Calculations on La3Ag9Zn2 [Immm] with r2SCAN yield a mean Bader atomic volume of lanthanum of 23.4 Å³, a mean Bader atomic volume of silver of 22.1 Å³ and a mean Bader atomic volume of zinc of 17.1 Å³.

Calculations on orthorhombic EuPdCd [No. 62] with r2SCAN yield an electron occupation of the 5d subshell per europium atom of 1.8, a normalized first moment of the occupied Eu 5d projected density of states about E_F of -2.35 eV, an electron occupation of the 4f subshell per europium atom of 6.8, a normalized first moment of the occupied Eu 4f projected density of states about E_F of -0.37 eV, an electron occupation of the 4d subshell per palladium atom of 9.5 and a normalized first moment of the occupied Pd 4d projected density of states about E_F of -2.96 eV.

Calculations on orthorhombic SrMgIn6 [No. 38] with r2SCAN yield a mean Bader atomic volume of strontium of 20.7 Å³, a mean Bader atomic volume of magnesium of 9.7 Å³ and a mean Bader atomic volume of indium of 31.8 Å³.

With r²SCAN+rVV10, we obtain for monoclinic Sn4PoSe3 [No. 6] a V/N of 29 Å³/atom.